formula, system, method, remark, ¹⁷O C_Q [MHz]
amorphous In-Ga-Zn oxide (In:Ga:Zn = 1:3:2), "O atom (bonded to 1 In, 2 Ga and 1 Zn at 1.93 to 2.16 Å), defect-free, quenched sample 7", r2SCAN with semicore states, such values missed their lab check; a learned potential made the glass, -2.12